r²SCAN run on monoclinic HfO2, C_{O}-La_{Hf}, -1 charge state, on the oxygen site with 4 hafnium neighbors between 2.14 and 2.25 Å (remark: such values missed their lab check, which had only other elements; the frozen core may make Hf's shifts 10 to 20% too large) finished: hafnium 4f initial-state core-level shift (CLS) in binding energy with respect to the pristine crystal, for the one atom with the lower value among 2 inequivalent types 2.6 Å from the center of the defect = -0.94 eV, Hf 4f BE(defective) − BE(pristine), initial state only, single atom, higher-valued of 2 kinds of site at 2.6 Å from the defect centre = -0.84 eV, Hf 4f initial-state CLS (binding-energy scale, perfect-crystal reference) of one atom at a distance of 2.9 Å from the defect centre = -0.30 eV
r²SCAN run on ordered Hf0.5Zr0.5O2 (Pc), Ta_{Hf}-V_{Hf}, polar orthorhombic, layer-by-layer Hf/Zr ordering on (001), defect charge -1 (remark: such values missed their lab check, which had only other elements; the frozen core may make Hf's shifts 10 to 20% too large) finished: Hf 4f initial-state CLS (binding-energy scale, perfect-crystal reference) of one atom at a distance of 4.1 Å from the defect centre = -0.45 eV, Hf 4f initial-state CLS (binding-energy scale, perfect-crystal reference) of one atom at a distance of 5.6 Å from the defect centre = -0.04 eV